Calculated properties

* RbBiIn2Br6 [R3]: r²SCAN+rVV10 average atomic basin volume of rubidium from Bader analysis 28.8 Å³, average atomic basin volume of bismuth from Bader analysis 22.6 Å³, average atomic basin volume of indium from Bader analysis 35.2 Å³, average atomic basin volume of bromine from Bader analysis 40.6 Å³
* O$_{9}$Se$_{3}$Y [Cc]: r²SCAN average atomic basin volume of yttrium from Bader analysis 13.0 Å³, average atomic basin volume of selenium from Bader analysis 12.6 Å³, average atomic basin volume of oxygen from Bader analysis 17.9 Å³
* B$_{3}$MoNb [Cmcm]: r²SCAN average atomic basin volume of niobium from Bader analysis 11.1 Å³, average atomic basin volume of molybdenum from Bader analysis 12.8 Å³, average atomic basin volume of boron from Bader analysis 8.1 Å³
* Ba$_{2}$K$_{3}$O$_{6}$Pu [C2/m]: r²SCAN+U average atomic basin volume of potassium from Bader analysis 20.6 Å³, average atomic basin volume of barium from Bader analysis 25.0 Å³, average atomic basin volume of plutonium from Bader analysis 15.1 Å³, average atomic basin volume of oxygen from Bader analysis 17.2 Å³
* Ir$_{2}$PdY$_{3}$ [P4/mmm]: r²SCAN average atomic basin volume of yttrium from Bader analysis 14.3 Å³, average atomic basin volume of iridium from Bader analysis 27.0 Å³, average atomic basin volume of palladium from Bader analysis 25.9 Å³
* MgPd5 [C2/m]: r²SCAN average atomic basin volume of magnesium from Bader analysis 5.3 Å³, average atomic basin volume of palladium from Bader analysis 17.0 Å³
* IrNi$_{6}$Pd [P4/mmm]: r²SCAN average atomic basin volume of nickel from Bader analysis 10.5 Å³, average atomic basin volume of iridium from Bader analysis 16.1 Å³, average atomic basin volume of palladium from Bader analysis 14.8 Å³
* C₁₄H₁₁EuN₂O₁₁ [P1̄, No. 2]: r²SCAN+rVV10 average atomic basin volume of nitrogen from Bader analysis 12.7 Å³, average atomic basin volume of hydrogen from Bader analysis 3.2 Å³, average atomic basin volume of europium from Bader analysis 14.6 Å³, average atomic basin volume of carbon from Bader analysis 8.4 Å³, average atomic basin volume of oxygen from Bader analysis 16.0 Å³